First-principles data

r2SCAN run on Al5Ga7C3 (No. 1) (remark: doubtful: it includes the strain energy of another functional's geometry) finished: E_mix (ref. Ga4C and Al4C, both R-3m) = -19.91 meV atom⁻¹